Computed values

Formula & Symmetry & System & Theory & Result \\
\hline
Al$_7$NiRh$_2$Ru$_4$ & C2/m, monoclinic & at 12 GPa & DFT (r2SCAN) & density of states within about 0.4 eV of the Fermi energy 0.265 states/eV per atom \\
As$_2$Bi$_4$O$_3$ & P$\bar{3}$m1, trigonal & - & SevenNet-l3i5+D3(BJ) (machine-learned potential) & G$_{Hill}$ 5.49 GPa; VRH Young's modulus 16.11 GPa; C$_{11}$ 108.1 GPa; C$_{12}$ 105.0 GPa; C$_{13}$ 54.94 GPa; C$_{33}$ 89.92 GPa \\
NbIrCo2 & Amm2 & +2% uniaxial strain along [010] & DFT (r2SCAN) & density of states within about 0.2 eV of the Fermi energy 0.766 states/eV per atom; E$_{strained}$ − E$_{unstrained}$ 5.611 meV atom⁻¹; σ$_{uniaxial}$ (tensile > 0) 6.929 GPa \\
C$_8$H$_{28}$F$_6$N$_2$O$_4$V$_2$ & P$\bar{1}$, triclinic & at 0.5 GPa & PET-OMat-S+D3(BJ) (machine-learned potential) & softest optical mode frequency at q = 0 (negative if unstable) 47.85 cm⁻¹ \\